| compound | symmetry | case | functional | remark | result |
|---|---|---|---|---|---|
| an extra Bi atom in amorphous WN | - | relaxed from the largest voids, mean over sites | r2SCAN | not checked against measurements; a learned potential made the glass; the glass settled further at some sites | dissolution energy relative to bulk Bi 2.17 eV |
| cubic WN (tungsten mononitride) | #221 | V_N–H complex, H next to 4 W, including the vacancy's formation, H taken from H2 gas, removed N referred to the pure element | RPBE on rescaled r²SCAN geometries | not checked against measurements | dissolution energy neglecting zero-point vibrations 1.65 eV; energy of solution corrected for zero-point vibrations using r2SCAN frequencies 1.67 eV |